Simulation summary

Zr2Ti2VN5 in I4mm, (110) surface, 8.7 Å film
functional: HSE
remark: doubtful: it includes the strain energy of another functional's geometry
γ_surf: 1.2 J/m²

Zr2RuZn in P4/mmm
functional: HSE
electronic DOS in a window of about ±0.4 eV centered on the Fermi energy: 0.307 states/eV per atom